Calculations on the initial complex of MoF5 with SiH2I2 on the gas-phase ligand-exchange pathway to MoF4I + SiH2FI (doublet spin state) with ωB97X-D3(BJ) yield a length of the Mo–F bond that is cleaved in the reaction of 1.90 angstrom, a Mayer bond index of the Mo-F bond that the reaction cleaves of 0.79, a length of the Si–I bond that is cleaved in the reaction of 2.46 angstrom, a Mayer bond index of the Si-I bond that the reaction cleaves of 0.97, a separation of the molybdenum and iodine atoms between which the reaction forms a bond of 2.91 angstrom and a molybdenum-iodine bond order from Mayer analysis for the bond that the reaction forms of 0.54. Calculations on a C atom (in C7H9; bonded to H and 2 C, and to Ir of the surface; C-C 1.44 to 1.48 Å, C-surface Ir 2.19 Å; one of 3 alike) of the adsorbed product of the step Ru(EtCp)2 → Ru(EtCp)* + EtCp* on clean Ir(111) surface (θ = 0.98 nm⁻²) with PBEsol ΔSCF on r2SCAN+rVV10 geometries (remark: its lab check passed, but had no case like this; the product may have lower forms) yield a binding energy of the C 1s photoemission line (zero at the Fermi level, calibrated using one measured line) of 284.33 eV. With r2SCAN+rVV10, we obtain for the reaction O-BCl2* + N2H4 → O-BCl(NHNH2)* + HCl (co-reactant's ligand exchange; following O-H* + BCl3 → O-BCl2* + HCl; the grafted B is bonded to one O of the surface) on low-cristobalite SiO2(101) carrying 4.9 single (Q³) SiOH groups per 100 Å² (simulation box cross-sectional area: 1.63 nm2) a length of the newly formed B–N bond in the product of 1.39 angstrom. Calculations on a Cl atom (bonded to Mo; accepting an H bond from O; Cl-Mo 2.42 Å) of intact adsorbed MoO2Cl2 on Ta2O5 (amorphous, 4.7 surface OH per nm²) (θ = 0.79 nm⁻²) with PBEsol ΔSCF on r2SCAN+rVV10 geometries (remark: not checked against measurements; one small patch, and a learned potential made the glass; the surface is metastable, as it has a lower form) yield an EB(Cl 2p3/2) − EB(Cl 2p3/2, Cl bonded to Mo in MoO2Cl2 gas) of -3.71 eV. With HSE06 hybrid DFT, we obtain for Ta_{i} in Al4Sb3As in #215 (ordered alloy) (remark: a lower state may be missing; spin-orbit coupling matters here, and is left out; less sure for a partly filled d or f shell; this method missed its lab check) an ε(1+/2+) − Ev of 0.81 eV, an Ec − ε(1+/2+) of 0.62 eV, an ε(0/1+) − Ev of 1.20 eV and an Ec − ε(0/1+) of 0.22 eV. With HSE06 ΔSCF on r2SCAN+rVV10 geometries, we obtain for a C atom (in C5HF6O2; bonded to 3 F and C; C-F 1.34 to 1.35 Å, C-C 1.56 Å) of reacted hexafluoroacetylacetone (enol) (split into C5HF6O2 (on Ga and N) and H (on N)) on pristine GaN (10-10) facet (θ = 1.01 nm⁻²) (remark: not checked against measurements; other products may be lower) a C 1s CLS (reference: C in gas-phase Hhfac, bonded to 3 F and C, heavy-neighbour distances 1.32, 1.34, 1.35, 1.54 Å) of -2.34 eV. With RPBE on r2SCAN+rVV10 geometries, we obtain for a shorted capacitor of wurtzite GaN (0001) between V-ended VN(111) electrodes (8 cation planes thick, rock-salt VN strained to fit the film, single domain) (remark: the same calculation in HSE06 missed its lab check; an interface reacted; carriers spilled into the film in r2SCAN+rVV10, so barriers and fields reflect a pinned band edge, not the interface; in GaN, electron barriers came out too high and hole barriers too low) an electron injection barrier at the electrode from which the polarization points away of -0.78 eV, a Schottky barrier for electrons ΦBn (P toward the contact) of 1.26 eV, a hole Schottky barrier height with polarization pointing away from the interface of 2.75 eV and a hole barrier height for polarization directed toward the interface of 0.71 eV. Calculations on the N_O defect in a-In-Ga-Zn-O with a cation ratio of In:Ga:Zn = 5:1:3 (site mean) with HSE06 hybrid DFT (remark: a learned potential made the glass; not checked against measurements, and a related check on crystals missed; a single hole may be bound too weakly) yield an effective correlation energy U_eff of -0.03 eV. With ωB97M-V/SMD//B3LYP-D4, we obtain for the second transition state in the aqueous oxidation of the Ge-Ge bond of GeH(OH)2-GeH3 (a cluster model of germanium) by H2O2 with NH3 (3 further explicit waters, etchant at 1 mol/L, its parts already together, multistep oxidation; at this point: Ge-O forms, Ge-Ge breaks, O-O breaks and H transfer) a WBI of the Ge–Ge bond to the leaving group of 0.61, an IAO-derived charge of the germanium center of 1.20 e and an IAO-derived partial atomic charge on the Ge being displaced of 0.20 e. With optB88-vdW//rev-vdW-DF2, we obtain for the reaction HCOOH* → CHOH* + O* on Mo(321) precovered with 1.8 acac per nm² (1.67 nm² cell, acac: acetylacetonate) (remark: the same calculation in rev-vdW-DF2 missed its lab check on clean surfaces' barriers; the layer has a lower arrangement that the search missed) a barrier height from the adsorbed reactant to the transition state of 0.66 eV and a reverse activation barrier from the separately adsorbed products of 1.83 eV. With HSE06 on r2SCAN geometries, we obtain for an O atom (bonded to 3 Ga; 3.64 Å from the defect) at an O vacancy (charge +2; the missing O was bonded to 2 Ga and 2 Zn; nearest metals Ga at 2.1 Å, Ga at 2.3 Å, Zn at 2.4 Å, Zn at 2.7 Å and Ga at 3.6 Å) in a-GaZnO (Ga:Zn = 2:1) (remark: such values missed their lab check; a learned potential made the glass) a ¹⁷O NMR quadrupolar coupling parameter C_Q of 6.85 MHz. With HSE06 ΔSCF on r2SCAN geometries, we obtain for Hf_{Si}–O_{N} in β-Si3N4 (charge -3, on the N site with 3 Si at 1.73 to 1.74 Å, atom: Hf with 1 O at 1.99 Å and 3 N at 2.08 to 2.22 Å, part of the defect) (remark: such values missed their lab check, which had only other elements; the frozen core may make Hf's shifts 10 to 20% too large) a Hf 4f binding energy minus that of hafnium substituting for silicon in charge state 0 of -2.18 eV.